Task: estimate the DFT (LDA) result for ZrAuGa (No. 194).
Answer: E$_{form}$ -0.66 eV/atom